Within DFT (PBEsol), NiCoRuAl3 in P4mm, No. 99 is found to have an average volume per atom of 12.1 Å^3/atom.
YCd4SbO4 in P4/mmm, No. 123 was studied in HSE06 hybrid DFT, where its computed direct gap E_g,dir equals 0.584 eV.
ordered Sc0.5Al0.5N in P3m1, No. 156 was studied in DFT (PBEsol), where its static dielectric constant κ equals 11.7.
Within r2SCAN meta-GGA, hcp Cd in P63/mmc (+2% biaxial strain in the (0001) plane) is found to have a lowest optical phonon frequency at Γ (imaginary shown as negative) of 37.10 cm-1.
MgZnSe2 in R3m was studied in PW91, where its hole conductivity effective mass (directional harmonic mean) equals 0.319 mₑ.
Within PBE+D3(BJ), ordered In0.5Ga0.5S in P6_3mc, No. 186 is found to have a formation energy of -0.64 eV/atom.
Within DFT (PBEsol), Pt2PdSi in P21/m is found to have a formation energy of -0.40 eV/atom.
Within r2SCAN meta-GGA, ilmenite-type MnNiO3 in R-3 (+3% uniaxial strain along [1-100]) (remark: not the ground state) is found to have a largest atomic spin magnetic moment of 3.044 Bohr magnetons. In the lab, unstrained MnNiO3 (R-3) shows an ordered moment of 2.2 μB (for Mn, neutron diffraction).
Within DFT (PBE), Ta2WRu in P4/mmm, No. 123 is found to have an average volume per atom of 16.5 Å^3/atom.
TaNbCN in P4/mmm, No. 123 (+3% [001] uniaxial strain) was studied in DFT (PBE), where its electronic density of states near the Fermi level (within about 0.2 eV) equals 0.400 states/eV per atom, its average v_F equals 8.096 10⁵ m/s, its strain-induced change in total energy equals 16.60 meV per atom and its longitudinal stress in uniaxial tension (+) or compression (−) equals 15.59 GPa.
Ga2B2AsSb3 in Pm, No. 6 was studied in DFT (PBEsol), where its formation energy equals 0.20 eV/atom.
HfCo5NiGe6 in Cmm2, No. 35 was studied in r2SCAN meta-GGA (remark: doubtful: the run may have ended in a false, metastable or unconverged electronic or spin state), where its average volume per atom equals 13.0 Å^3/atom.
Within DFT (PBEsol), ZrTaNb4N6 in P3m1, No. 156 ((0001)-plane biaxial strain: +1.5%, cell clamped out of plane) is found to have an electronic density of states near the Fermi level (within about 0.4 eV) of 0.265 states/eV per atom, a strain-induced change in total energy of 11.23 meV per atom and an average in-plane normal stress (+ tensile, − compressive) of 11.38 GPa.
HfSiC2 in P-4m2 was studied in DFT (PBE), where its average volume per atom equals 13.3 Å^3/atom.
Within DFT (PBEsol), lead sulfide (PbS) in Fm-3m, No. 225 (with the lattice vectors of PbSe) is found to have an average nearest-neighbor distance of 3.052 angstrom and an average nearest-neighbor distance at the 6-coordinate S site of 3.052 angstrom.
Within DFT-LDA, ordered In0.5GaAl0.5S3 in R3, No. 146 is found to have a formation energy of -0.79 eV/atom.
Within DFT-LDA, ordered Sr0.5Ca0.5MnBi2 in P4mm, No. 99 (remark: not the ground state; doubtful) is found to have an electronic density of states near the Fermi level (within about 0.2 eV) of 0.675 states/eV per atom.
ReMoO6 in Cmmm, No. 65 ((100)-plane biaxial strain: +0.75%) was studied in DFT (PBE), where its longest Mo–X distance (X = first-shell neighbor) equals 1.937 angstrom and its ε_⊥ (normal to the (100) plane) equals -0.236 %.
Within SevenNet-0 (machine-learned potential), tetragonal BaTiO3 in P4mm (-2% uniaxial strain along [001]) is found to have a strain-induced change in total energy of 0.893 meV per atom and a longitudinal stress in uniaxial tension (+) or compression (−) of -1.076 GPa.
half-Heusler titanium cobalt antimonide ((111)-plane biaxial strain: -1%) was studied in revPBE, where its average volume per atom equals 17.1 Å^3/atom.
Within DFT (PBE), La2SSe2 in P-6m2, No. 187 ((10-10)-plane biaxial strain: +2.4%) is found to have an average volume per atom of 35.9 Å^3/atom.
Within r2SCAN meta-GGA, Rb4BaV5O15 in C2/m is found to have a net magnetic moment μ of 0.04 μB per atom.
Fe3Co2 in I4/mmm (+2.25% biaxial strain in the (001) plane) was studied in revPBE, where its electronic density of states near the Fermi level (within about 0.2 eV) equals 0.626 states/eV per atom, its spin polarization P close to the Fermi level equals -54.30 % and its largest atomic spin magnetic moment equals 2.792 Bohr magnetons.
B2 MgAg in Pm-3m (-0.75% biaxial strain in the (111) plane) was studied in DFT (PBEsol) (remark: without LO-TO splitting), where its ω_max(Γ) equals 217 cm-1.
LiRuCd2 in Fm-3m, No. 225 was studied in PET-OMat-S (machine-learned potential), where its lowest optical phonon frequency at Γ (imaginary shown as negative) equals 128.2 cm-1.
Within DFT (PBEsol), CdMnS2 in Cm, No. 8 is found to have an average volume per atom of 22.3 Å^3/atom.
Within HSE06 hybrid DFT, CdZnO2 in P3m1 (+1.5% biaxial strain in the (0001) plane) is found to have a computed E_gap of 1.48 eV.
Within Tersoff (force field), Si2C3 in I-4m2, No. 119 (+2.4% [001] uniaxial strain) is found to have a strain-induced change in total energy of 7.428 meV per atom and a longitudinal stress in uniaxial tension (+) or compression (−) of 10.38 GPa.
TlPbV2F9 in C2/c, No. 15 was studied in PBE+U, where its net magnetic moment μ equals 0.00 μB per atom.
Within DFT (PBE), SnGe2SiO8 in P3 is found to have a hole conductivity effective mass (directional harmonic mean) of 2.482 mₑ.
ZnPbBi2 in P4/mmm, No. 123 was studied in PET-OMat-S (machine-learned potential), where its formation energy equals 0.13 eV/atom.
Within r2SCAN meta-GGA, MgCuO2 in P2_1/m, No. 11 is found to have a formation energy of -1.80 eV/atom.